Calculated properties

Within PBE+D3(BJ), AsF5 in I4/m is found to have a frequency of the lowest Γ-point optical mode (negative values denote imaginary frequencies) of -144.3 cm-1, an orientationally averaged electronic relative permittivity εr,∞ of 2.087, a n_avg (long-wavelength limit, mean over directions) of 1.445 and a double refraction (ne − no) of 0.093. Within MACE-MPA-0 (machine-learned potential), LiCo2AlO4 in C2/m is found to have a frequency of the lowest Γ-point optical mode (negative values denote imaginary frequencies) of 135.8 cm-1. tetragonal In1 Li1 O1 in P4/mmm (under biaxial strain of +1.5% in the (110) plane) was studied in PBEsol, where its frequency of the lowest Γ-point optical mode (negative values denote imaginary frequencies) equals 86.47 cm-1. Within PBE, cubic O3 Ti1 Y1 in Pm-3m is found to have a frequency of the lowest Γ-point optical mode (negative values denote imaginary frequencies) of -119.5 cm-1. Within PET-MAD-S 1.6 (machine-learned potential), monoclinic C3 Nb2 Ta1 in Cm is found to have a frequency of the lowest Γ-point optical mode (negative values denote imaginary frequencies) of 123.0 cm-1. Within PBEsol, orthorhombic Br1 Cl2 Pb1 Tl1 in Pmma is found to have a frequency of the lowest Γ-point optical mode (negative values denote imaginary frequencies) of -39.65 cm-1. hexagonal Al1 O6 Sc2 Y1 in P-6m2 was studied in PBEsol, where its frequency of the lowest Γ-point optical mode (negative values denote imaginary frequencies) equals -186.0 cm-1. Within PBE, hcp Ru in P63/mmc is found to have a frequency of the lowest Γ-point optical mode (negative values denote imaginary frequencies) of 194.4 cm-1. Within r2SCAN, cubic LaAlO3 (biaxially strained by +2% in the (111) plane, cell otherwise fixed) is found to have a frequency of the lowest Γ-point optical mode (negative values denote imaginary frequencies) of 117.6 cm-1. ZrTi2MoN4 in P4/mmm was studied in MACE-MPA-0 (machine-learned potential), where its frequency of the lowest Γ-point optical mode (negative values denote imaginary frequencies) equals 95.66 cm-1. monoclinic Nb2 O10 P1 V1 in Pm was studied in SevenNet-0 (machine-learned potential), where its frequency of the lowest Γ-point optical mode (negative values denote imaginary frequencies) equals -296.7 cm-1. cassiterite (SnO2) (under biaxial strain of +1.2% in the (110) plane) was studied in r2SCAN+D3(BJ), where its frequency of the lowest Γ-point optical mode (negative values denote imaginary frequencies) equals 126.3 cm-1. monoclinic O4 Sc1 Ta1 in C2/c was studied in PET-OMat-S (machine-learned potential), where its frequency of the lowest Γ-point optical mode (negative values denote imaginary frequencies) equals 97.07 cm-1. Within PET-OMAD-S+D3(BJ) (machine-learned potential), rhombohedral Bi1 Sb1 Se1 Te2 in R3m (biaxially strained by +1.5% in the (0001) plane, cell otherwise fixed) is found to have a frequency of the lowest Γ-point optical mode (negative values denote imaginary frequencies) of 47.18 cm-1. BaZrPCl in R3m was studied in PET-OMat-S (machine-learned potential), where its frequency of the lowest Γ-point optical mode (negative values denote imaginary frequencies) equals 93.29 cm-1. Within PET-MAD-S 1.6+D3(BJ) (machine-learned potential), rhombohedral ordered HgSe0.25Te0.75 in R3m is found to have a frequency of the lowest Γ-point optical mode (negative values denote imaginary frequencies) of 12.22 cm-1. Within r2SCAN, rhombohedral Al1 Ga3 In1 P5 in R3m (biaxially strained by +2.25% in the (0001) plane, cell otherwise fixed) is found to have a frequency of the lowest Γ-point optical mode (negative values denote imaginary frequencies) of 50.97 cm-1, an orientationally averaged electronic relative permittivity εr,∞ of 9.264 and a n_avg (long-wavelength limit, mean over directions) of 3.044. Ga4TeSe3 in P3m1 (+2.4% uniaxial strain along [11-20], other dimensions held) was studied in SevenNet-l3i5+D3(BJ) (machine-learned potential), where its frequency of the lowest Γ-point optical mode (negative values denote imaginary frequencies) equals 14.52 cm-1. La4PdZnO8 in C2/m was studied in MACE-MPA-0 (machine-learned potential), where its frequency of the lowest Γ-point optical mode (negative values denote imaginary frequencies) equals -157.5 cm-1. Cu3Au-type AuAg3 was studied in MACE-MPA-0 (machine-learned potential), where its frequency of the lowest Γ-point optical mode (negative values denote imaginary frequencies) equals 87.21 cm-1. A sheet of NiO (-2% biaxial strain in its plane) was studied in rigid-ion Morse (force field), where its frequency of the lowest Γ-point optical mode (negative values denote imaginary frequencies) equals 501.6 cm-1. rhombohedral Mg1 S2 Sr1 in R-3m (+1% uniaxial strain parallel to [11-20]) was studied in PBE, where its frequency of the lowest Γ-point optical mode (negative values denote imaginary frequencies) equals 125.0 cm-1. antifluorite Mg2Pb (-1% uniaxial strain parallel to [110]) was studied in PBEsol, where its frequency of the lowest Γ-point optical mode (negative values denote imaginary frequencies) equals 172.0 cm-1. Within PBE, orthorhombic tridymite (SiO2) in C2221 is found to have a frequency of the lowest Γ-point optical mode (negative values denote imaginary frequencies) of 46.97 cm-1, an orientationally averaged electronic relative permittivity εr,∞ of 2.191 and a n_avg (long-wavelength limit, mean over directions) of 1.480. Measurements on SiO2 (amorphous) find an electronic permittivity of 2.13 (293 K, square of refractive index) and a refractive index of 1.46 (infrared). Within SevenNet-0 (machine-learned potential), monoclinic Br2 Mn1 P2 V1 in Pm is found to have a frequency of the lowest Γ-point optical mode (negative values denote imaginary frequencies) of 56.72 cm-1. Within MACE-MPA-0 (machine-learned potential), tetragonal Ca1 Ge1 O6 Sn2 in P4/mmm is found to have a frequency of the lowest Γ-point optical mode (negative values denote imaginary frequencies) of -234.0 cm-1. MoHfSiN in R3m was studied in PET-MAD-S 1.6 (machine-learned potential), where its frequency of the lowest Γ-point optical mode (negative values denote imaginary frequencies) equals 124.5 cm-1. cubic ordered Mg0.75Cd0.25 in Pm-3m was studied in RPBE, where its frequency of the lowest Γ-point optical mode (negative values denote imaginary frequencies) equals 137.2 cm-1. Within SevenNet-l3i5 (machine-learned potential), rhombohedral Bi1 K1 O2 in R-3m is found to have a frequency of the lowest Γ-point optical mode (negative values denote imaginary frequencies) of -75.83 cm-1. Within r2SCAN, hcp Y in P6_3/mmc is found to have a frequency of the lowest Γ-point optical mode (negative values denote imaginary frequencies) of 86.56 cm-1. trigonal Hf1 S8 Ti2 Zr1 in P3m1 was studied in PET-MAD-S 1.6+D3(BJ) (machine-learned potential), where its frequency of the lowest Γ-point optical mode (negative values denote imaginary frequencies) equals 20.16 cm-1. cubic Bi1 Rb1 Tl2 in Fm-3m was studied in PBEsol, where its frequency of the lowest Γ-point optical mode (negative values denote imaginary frequencies) equals 60.08 cm-1.